Crystal	System	Functional	Remark	Result
amorphous InGaZnO4	Ga atom (neighbours O at 1.85, 1.93, 1.93, 1.96 and 2.09 Å; nearest metal Zn at 3.04 Å; 2.68 Å from the defect) at interstitial H (charge +1; as a hydroxyl; nearest metals In at 2.5 Å, Ga at 2.6 Å, Ga at 2.7 Å, Zn at 2.7 Å and In at 3.0 Å)	r2SCAN	such values missed their lab check; a learned potential made the glass	quadrupole interaction constant C_Q of the ⁷¹Ga nucleus 17.2 MHz; asymmetry η_Q of the quadrupole coupling tensor 0.36
amorphous In-Ga-Zn oxide (In:Ga:Zn = 3:1:1)	Ga atom (bonded to 4 O; 3.25 Å from the defect) at interstitial H (charge -1; as a hydroxyl; nearest metals Zn at 2.3 Å, Zn at 2.5 Å, In at 2.5 Å, In at 2.8 Å and Ga at 3.0 Å)	HSE06 on r2SCAN geometries	such values missed their lab check; a learned potential made the glass; metals trap two of the electrons, and in HSE06 such forms are almost never as stable as charge +1; includes a lasting rearrangement of the glass	quadrupole interaction constant C_Q of the ⁷¹Ga nucleus 18.2 MHz
a-In–Ga–Zn–O with cation ratio In:Ga:Zn = 1:2:1	Ga atom (bonded to 4 O at 1.81 to 1.90 Å), defect-free, quenched sample 3	r2SCAN with semicore states	such values missed their lab check; a learned potential made the glass	quadrupole interaction constant C_Q of the ⁷¹Ga nucleus -28.2 MHz
amorphous In-Ga-Zn oxide (In:Ga:Zn = 3:1:2)	Ga atom (bonded to 5 O at 1.87 to 2.07 Å), defect-free, quenched sample 4	r2SCAN with semicore states	such values missed their lab check; a learned potential made the glass	quadrupole interaction constant C_Q of the ⁷¹Ga nucleus -14.0 MHz
Ga2O3 (amorphous)	Ga atom (bonded to 4 O; 3.88 Å from the defect) at an O vacancy (charge 0; the missing O was bonded to 3 Ga; nearest metals Ga at 1.3 Å, Ga at 1.7 Å, Ga at 2.4 Å, Ga at 3.3 Å and Ga at 3.7 Å)	LAK on r2SCAN geometries	such values missed their lab check; a learned potential made the glass	quadrupole interaction constant C_Q of the ⁷¹Ga nucleus 21.1 MHz
amorphous ternary oxide containing indium and gallium in a mole ratio of 3 to 1	Ga atom (bonded to 4 O; 2.20 Å from the defect) at an O vacancy holding two H (charge +2; as one H on metal and a hydroxyl; the missing O was bonded to 1 In and 2 Ga; nearest metals Ga at 1.7 Å, Ga at 2.2 Å, In at 2.4 Å, In at 3.2 Å and Ga at 3.4 Å)	HSE06 on r2SCAN geometries	such values missed their lab check; a learned potential made the glass; includes a lasting rearrangement of the glass	quadrupole interaction constant C_Q of the ⁷¹Ga nucleus 37.7 MHz
a-In–Ga–Zn–O with cation ratio In:Ga:Zn = 2:2:1	Ga atom (bonded to 4 O at 1.82 to 1.92 Å), defect-free, quenched sample 7	r2SCAN	such values missed their lab check; a learned potential made the glass	quadrupole interaction constant C_Q of the ⁷¹Ga nucleus -25.6 MHz; asymmetry η_Q of the quadrupole coupling tensor 0.18
a-In–Ga–Zn–O with cation ratio In:Ga:Zn = 4:2:3	Ga atom (bonded to 4 O; 2.70 Å from the defect) at interstitial H (charge +1; as a hydroxyl; nearest metals In at 2.7 Å, Ga at 2.7 Å, In at 2.8 Å, In at 2.8 Å and Ga at 3.2 Å)	r2SCAN	such values missed their lab check; a learned potential made the glass	quadrupole interaction constant C_Q of the ⁷¹Ga nucleus 9.7 MHz; asymmetry η_Q of the quadrupole coupling tensor 0.70
a-In–Ga–Zn–O with cation ratio In:Ga:Zn = 2:1:1	Ga atom (bonded to 4 O; 3.41 Å from the defect) at an O vacancy holding two H (charge 0; as two H on metals; the missing O was bonded to 1 In, 1 Ga and 2 Zn; nearest metals In at 1.9 Å, Ga at 2.0 Å, Zn at 2.1 Å, Zn at 2.2 Å and Zn at 3.6 Å)	HSE06 on r2SCAN geometries	such values missed their lab check; a learned potential made the glass	quadrupole interaction constant C_Q of the ⁷¹Ga nucleus -20.5 MHz
a-In–Ga–Zn–O with cation ratio In:Ga:Zn = 1:3:2	Ga atom (bonded to 5 O; to 4 O without the defect; 2.78 Å from the defect) at an O vacancy (charge +2; the missing O was bonded to 1 In, 1 Ga and 1 Zn; nearest metals Zn at 2.4 Å, In at 2.5 Å, Ga at 2.8 Å, Zn at 3.1 Å and Zn at 3.3 Å)	r2SCAN	such values missed their lab check; a learned potential made the glass	quadrupole interaction constant C_Q of the ⁷¹Ga nucleus 33.3 MHz; asymmetry η_Q of the quadrupole coupling tensor 0.07
a-In–Ga–Zn–O with cation ratio In:Ga:Zn = 3:2:1	Ga atom (bonded to 4 O; 2.70 Å from the defect) at interstitial H (charge +1; as a hydroxyl; nearest metals Ga at 2.4 Å, Ga at 2.7 Å, In at 2.8 Å, Ga at 3.1 Å and Ga at 3.4 Å)	HSE06 on r2SCAN geometries	such values missed their lab check; a learned potential made the glass	quadrupole interaction constant C_Q of the ⁷¹Ga nucleus -15.5 MHz